Computed values

monoclinic hafnium dioxide (P2₁/c), under biaxial strain of +1.5% in the (001) plane, other dimensions fixed
functional: PBE
mean NN distance: 2.100 angstrom
shortest Hf–neighbor distance in the first coordination shell: 2.066 angstrom
longest center-to-vertex distance in the Hf coordination polyhedron: 2.307 angstrom

Ta2PdS6 (C2/m), +3.38% shear strain between [010] and [001]
functional: PBE+D3(BJ)
mean NN distance: 2.395 angstrom
shortest Ta–neighbor distance in the first coordination shell: 2.458 angstrom
longest center-to-vertex distance in the Ta coordination polyhedron: 2.594 angstrom

orthorhombic ordered Hf₀.₅Ti₀.₅O₂ (Pmmm), +6.75% shear, axes [001] and [100]
functional: r2SCAN
mean NN distance: 1.988 angstrom
shortest Hf–neighbor distance in the first coordination shell: 2.015 angstrom
longest center-to-vertex distance in the Hf coordination polyhedron: 2.083 angstrom

orthorhombic Fe₂AlO₄ (Imma), same cell size and shape as V₂AlO₄
functional: r2SCAN
mean NN distance: 1.943 angstrom
average distance from the Fe site to its first coordination shell: 2.024 angstrom

orthorhombic MgAl₃B₈ (Pmmm), under biaxial strain of +3.6% in the (001) plane, other dimensions fixed
functional: PBEsol
mean NN distance: 1.977 angstrom
shortest B–neighbor distance in the first coordination shell: 1.740 angstrom
longest center-to-vertex distance in the B coordination polyhedron: 1.827 angstrom

ZrAsBr, two-dimensional (2D) nanosheet, uniaxial strain ε_yy = +1.2%, y in-plane and ⊥ shortest lattice vector
functional: LDA
mean NN distance: 2.656 angstrom
vertical distance between the top and bottom atoms: 3.205 angstrom
shortest Zr–neighbor distance in the first coordination shell: 2.571 angstrom
longest center-to-vertex distance in the Zr coordination polyhedron: 2.843 angstrom
in-plane strain perpendicular to the loading direction: -0.239 %

monoclinic GeBiSbTe₄ (P2/m), under biaxial strain of +3% in the (100) plane, other dimensions fixed
functional: PBE
mean NN distance: 2.995 angstrom
shortest Te–neighbor distance in the first coordination shell: 2.940 angstrom
longest center-to-vertex distance in the Te coordination polyhedron: 3.519 angstrom

monoclinic W₃Ta₅ (P2/m), +4.5% shear, axes [001] and [010]
functional: r2SCAN
mean NN distance: 2.741 angstrom
shortest Ta–neighbor distance in the first coordination shell: 2.726 angstrom
longest center-to-vertex distance in the Ta coordination polyhedron: 3.325 angstrom

monoclinic RuCo₂NiSi₈ (Cm), +0.75% shear, axes [010] and [001]
functional: PBE
mean NN distance: 2.328 angstrom
shortest Ni–neighbor distance in the first coordination shell: 2.346 angstrom
longest center-to-vertex distance in the Ni coordination polyhedron: 2.394 angstrom

monoclinic HfNbSn₂S₈ (Cm), under biaxial strain of +1% in the (100) plane, other dimensions fixed
functional: PBE+D3(BJ)
mean NN distance: 2.515 angstrom
shortest Hf–neighbor distance in the first coordination shell: 2.536 angstrom
longest center-to-vertex distance in the Hf coordination polyhedron: 2.594 angstrom

cubic CaCdCo₄O₈ (F4̄3m), under biaxial strain of +2% in the (001) plane, other dimensions fixed
functional: PBE
mean NN distance: 1.995 angstrom
shortest Co–neighbor distance in the first coordination shell: 1.954 angstrom
longest center-to-vertex distance in the Co coordination polyhedron: 1.991 angstrom

gamma-Si3N4 (Fd-3m), +1.6% biaxial strain in the (001) plane, other dimensions held
functional: PBEsol
mean NN distance: 1.822 angstrom
shortest N–neighbor distance in the first coordination shell: 1.797 angstrom
longest center-to-vertex distance in the N coordination polyhedron: 1.905 angstrom